Simulation summary

BiSbTe3 (P2/m), Ti on Sb's site, an ordered alloy
functional: DD-RSH-CAM
remark: an unsure finite-size correction; spin-orbit coupling matters here, and is left out; less sure for a partly filled d or f shell; a charge may not be stable; this method missed its lab check
(-1/0) CTL above the VBM: 0.45 eV
(-1/0) CTL below the CBM: 0.02 eV